Formula; Space group; Theory; Result
AgAlY; P6₃/mmc; MACE-MPA-0 (machine-learned potential); "shear modulus (Hill average) 34.91 GPa; Young's modulus (Hill average) 87.88 GPa; elastic constant C11 132.1 GPa; elastic constant C12 49.87 GPa; elastic constant C13 39.13 GPa; elastic constant C33 64.77 GPa"
CoMo₃; Immm; SevenNet-l3i5 (machine-learned potential); "shear modulus (Hill average) 42.75 GPa; Young's modulus (Hill average) 121.1 GPa; Poisson's ratio (Hill average) 0.416; longitudinal speed of sound in a polycrystal 5.508 km/s; transverse speed of sound in a polycrystal 2.087 km/s; elastic Debye temperature 288.0 K"
CsGeSb; P3m1; PBEsol; "shear modulus (Hill average) 15.63 GPa; Young's modulus (Hill average) 39.56 GPa; elastic constant C11 55.75 GPa; elastic constant C12 16.62 GPa; elastic constant C13 18.11 GPa; elastic constant C33 38.99 GPa"
InIr₂Y₂; Immm; PET-OMAD-S (machine-learned potential); "shear modulus (Hill average) 41.83 GPa; Young's modulus (Hill average) 112.2 GPa; Poisson's ratio (Hill average) 0.341; longitudinal speed of sound in a polycrystal 4.022 km/s; transverse speed of sound in a polycrystal 1.976 km/s; elastic Debye temperature 239.5 K"
MoN₃W₂; R32; PET-MAD-S 1.6 (machine-learned potential); "shear modulus (Hill average) 129.8 GPa; Young's modulus (Hill average) 343.7 GPa; elastic constant C11 511.7 GPa; elastic constant C12 203.0 GPa; elastic constant C13 225.6 GPa; elastic constant C33 611.1 GPa"
Al₄La₂MgZn₃; P-4m2; PET-MAD-S 1.6 (machine-learned potential); "shear modulus (Hill average) 38.06 GPa; Young's modulus (Hill average) 96.10 GPa; elastic constant C11 108.9 GPa; elastic constant C12 39.90 GPa; elastic constant C13 53.37 GPa; elastic constant C33 95.60 GPa"
NbPtZn; P-6m2; PET-MAD-S 1.6 (machine-learned potential); "shear modulus (Hill average) 85.76 GPa; Young's modulus (Hill average) 223.2 GPa; elastic constant C11 352.5 GPa; elastic constant C12 153.8 GPa; elastic constant C13 79.15 GPa; elastic constant C33 358.1 GPa"
CaO₆Zn₅; C222; PET-OMAD-S (machine-learned potential); "shear modulus (Hill average) 31.51 GPa; Young's modulus (Hill average) 87.41 GPa; Poisson's ratio (Hill average) 0.387; longitudinal speed of sound in a polycrystal 5.778 km/s; transverse speed of sound in a polycrystal 2.482 km/s; elastic Debye temperature 359.5 K"